Calculated properties

SrZnPd4 [Cmmm]
functional: r²SCAN+SOC
volume per atom: 18 Å³/atom

MnAgZnIn [P4mm], -0.75% uniaxial strain along [110]
functional: DFT (r2SCAN)
lowest zone-center optical phonon frequency (negative if imaginary): 74.66 cm^-1

BeTe [F-43m]
functional: DFT (PBEsol)
volume per atom: 22 Å³/atom

Nb2W5 [R-3m], +1% biaxial strain in the (0001) plane, other dimensions held
functional: PET-MAD-S 1.6 (machine-learned potential)
strain energy: 4.671 meV/atom
average in-plane normal stress (+ tensile, − compressive): 4.449 GPa